With DFT-r2SCAN, we obtain for the cubic KTaO3(310) surface a γ_surf of 1.11 J/m^2.